compound & space group & system & functional & remark & result \\
\hline
In$_{5}$Al$_{2}$As$_{4}$P$_{3}$ & No. 160 & strained +2.25% in shear between [1$\bar{1}$00] and [0001] & DFT (PBEsol) & - & energy relative to the unstrained cell 1.121 meV/atom; shear stress 0.632 GPa \\
SnSi$_{4}$O$_{9}$ & No. 5 & - & DFT (PBEsol) & - & static dielectric constant 15 \\
SrCaGe$_{2}$Se$_{4}$ & No. 10 & biaxially strained by +1.2% in the (001) plane & DFT (PBEsol) & doubtful & mean electronic relative permittivity 10.55; long-wavelength refractive index (mean over directions) 3.248 \\
Pd$_{3}$MgO$_{6}$ & No. 65 & - & r2SCAN+rVV10 & doubtful & hole mass (harmonic mean over directions) 1.454 m_e \\
Rb4PI & R-3m & - & DFT (PBEsol) & - & density of states within about 0.2 eV of the Fermi level 0.503 states/eV per atom; shear modulus (Hill average) 4.53 GPa; Young's modulus (Hill average) 11.67 GPa; elastic constant C11 16.98 GPa; elastic constant C12 7.78 GPa; elastic constant C13 5.92 GPa \\
Zr$_{4}$PdAu & No. 97 & - & DFT (r2SCAN) & without LO-TO splitting & highest zone-center phonon 222 cm⁻¹ \\
Zn4Br7Cl & Fmm2 & - & HSE06+D3(BJ) & - & highest zone-centre vibration of the computed cell 276.3 cm⁻¹; energy of mixing from ZnCl2 and ZnBr2 in the P42/nmc structure 1.733 meV/atom \\
LaCuSnS$_{3}$ & No. 11 & biaxially strained by +1% in the (001) plane & DFT (PBEsol) & - & static dielectric constant 24 \\
Hf$_{2}$Ti$_{2}$O & No. 164 & - & MGGAC & - & theoretical band gap 0.0 eV \\
Al$_{5}$P$_{2}$As$_{2}$Sb & No. 160 & - & DFT (r2SCAN) & without LO-TO splitting & highest zone-center phonon 455 cm⁻¹ \\
Ba$_{9}$TeSe$_{2}$ & No. 12 & - & PET-OMAD-S (machine-learned potential) & - & bulk modulus 11 GPa \\
SrZnInGe2 & Imm2 & - & rSCAN & - & formation energy -0.3 eV per atom \\
Sr$_{2}$Mn$_{2}$OTe$_{2}$F$_{2}$ & No. 139 & - & sX-LDA & - & magnetic moment 0.0 μB per atom \\
NaLi$_{2}$AgI$_{4}$ & No. 121 & -4.5% [110] uniaxial strain, lateral dimensions fixed & DFT (PBEsol) & - & theoretical band gap 3.0 eV \\
MgGa$_{2}$SiN$_{4}$ & No. 121 & under 9 GPa & DFT (r2SCAN) & - & static dielectric constant 9 \\
Fr$_{2}$NbSeCl$_{5}$ & No. 107 & under uniaxial strain of -3% in the [001] direction & DFT (r2SCAN) & - & lattice constant a 7.609 Å; lattice constant c 10.33 Å; density 4.414 g/cm³; mean distance to the nearest neighbour 2.712 Å; shortest distance from Nb to its first shell of neighbours 2.330 Å; longest distance from Nb to its first shell of neighbours 2.580 Å \\